First-principles data

Crystal	Space group	Functional	Result
Rh2P	Fm-3m	r2SCAN	elastic modulus c11 511 GPa; elastic modulus c12 115 GPa; elastic modulus c44 52.8 GPa
HfTi4Mn5	P4/mmm	r2SCAN	elastic modulus c11 141 GPa; elastic modulus c12 20.6 GPa; elastic modulus c13 57.1 GPa; elastic modulus c33 148 GPa; elastic modulus c44 48.4 GPa; elastic modulus c66 51.4 GPa
BaRuAsF	P4/nmm	r2SCAN	elastic modulus c11 144 GPa; elastic modulus c12 60.6 GPa; elastic modulus c13 55.1 GPa; elastic modulus c33 97.4 GPa; elastic modulus c44 38.5 GPa; elastic modulus c66 57.3 GPa
CaYNi2	No. 38	r2SCAN	elastic modulus c44 34.2 GPa; elastic modulus c55 33.3 GPa; elastic modulus c66 31.5 GPa
NiRh6Ir2	No. 2	r2SCAN	elastic modulus c11 493 GPa; elastic modulus c12 180 GPa; elastic modulus c13 183 GPa; elastic modulus c22 484 GPa; elastic modulus c23 176 GPa; elastic modulus c33 508 GPa
C17H17FO2	No. 2	r2SCAN+rVV10	elastic modulus c24 -1.6 GPa; elastic modulus c25 -0.7 GPa; elastic modulus c26 4.3 GPa; elastic modulus c34 -0.3 GPa; elastic modulus c35 0.1 GPa; elastic modulus c36 0.0 GPa
SrHfGeO5	No. 15	r2SCAN	elastic modulus c44 35.0 GPa; elastic modulus c55 83.3 GPa; elastic modulus c66 47.5 GPa; elastic modulus c15 47.9 GPa; elastic modulus c25 6.1 GPa; elastic modulus c35 -18.7 GPa
PdPtAuIn	Pmmm	r2SCAN	elastic modulus c44 65.4 GPa; elastic modulus c55 80.0 GPa; elastic modulus c66 76.7 GPa
LaMg5Pt2	No. 71	r2SCAN	elastic modulus c11 87.1 GPa; elastic modulus c12 47.5 GPa; elastic modulus c13 56.2 GPa; elastic modulus c22 118 GPa; elastic modulus c23 38.0 GPa; elastic modulus c33 106 GPa
chromium orthoniobate (CrNbO4)	No. 12	r2SCAN+U	elastic modulus c46 -4.7 GPa
YRhO3	No. 63	r2SCAN	elastic modulus c44 93.2 GPa; elastic modulus c55 61.6 GPa; elastic modulus c66 130 GPa
TaNiS3	P21/m	r2SCAN+rVV10	elastic modulus c11 145 GPa; elastic modulus c12 43.1 GPa; elastic modulus c13 -1.2 GPa; elastic modulus c22 168 GPa; elastic modulus c23 14.4 GPa; elastic modulus c33 49.8 GPa
ScCu5	No. 216	r2SCAN	elastic modulus c11 197 GPa; elastic modulus c12 105 GPa; elastic modulus c44 52.6 GPa
Li3Nd2(BO3)3	No. 14	r2SCAN	elastic modulus c11 144 GPa; elastic modulus c12 74.9 GPa; elastic modulus c13 55.6 GPa; elastic modulus c22 180 GPa; elastic modulus c23 117 GPa; elastic modulus c33 212 GPa
La3Ni3Si7	No. 38	r2SCAN	elastic modulus c44 86.8 GPa; elastic modulus c55 81.8 GPa; elastic modulus c66 66.1 GPa
Ba3CrN4	No. 62	r2SCAN	elastic modulus c44 22.9 GPa; elastic modulus c55 33.3 GPa; elastic modulus c66 33.8 GPa
Y3Ni4Zn2	No. 12	r2SCAN	elastic modulus c44 54.1 GPa; elastic modulus c55 24.9 GPa; elastic modulus c66 33.1 GPa; elastic modulus c15 -8.1 GPa; elastic modulus c25 8.6 GPa; elastic modulus c35 1.8 GPa
LaMg2Ni2	No. 12	r2SCAN	elastic modulus c11 99.4 GPa; elastic modulus c12 54.9 GPa; elastic modulus c13 36.2 GPa; elastic modulus c22 73.1 GPa; elastic modulus c23 45.0 GPa; elastic modulus c33 105 GPa
YAgO	Cmce	r2SCAN	elastic modulus c11 73.9 GPa; elastic modulus c12 60.8 GPa; elastic modulus c13 59.6 GPa; elastic modulus c22 180 GPa; elastic modulus c23 53.6 GPa; elastic modulus c33 180 GPa
Zr5SiSb3	No. 193	r2SCAN	elastic modulus c11 230 GPa; elastic modulus c12 80.1 GPa; elastic modulus c13 64.4 GPa; elastic modulus c33 222 GPa; elastic modulus c44 70.6 GPa
Sr2AgIn3	No. 8	r2SCAN	elastic modulus c11 66.9 GPa; elastic modulus c12 29.5 GPa; elastic modulus c13 21.4 GPa; elastic modulus c22 81.6 GPa; elastic modulus c23 30.7 GPa; elastic modulus c33 70.1 GPa
SrRhPt	Imma	r2SCAN	elastic modulus c11 203 GPa; elastic modulus c12 79.6 GPa; elastic modulus c13 99.7 GPa; elastic modulus c22 217 GPa; elastic modulus c23 91.5 GPa; elastic modulus c33 188 GPa
sodium dodecahydrododecaborate (Na2B12H12)	No. 14	r2SCAN	elastic modulus c11 16.4 GPa; elastic modulus c12 7.9 GPa; elastic modulus c13 4.7 GPa; elastic modulus c22 27.3 GPa; elastic modulus c23 14.8 GPa; elastic modulus c33 37.8 GPa
Cu2Au3Zn4	No. 12	r2SCAN	elastic modulus c44 58.6 GPa; elastic modulus c55 28.0 GPa; elastic modulus c66 50.8 GPa; elastic modulus c15 7.8 GPa; elastic modulus c25 1.1 GPa; elastic modulus c35 -13.2 GPa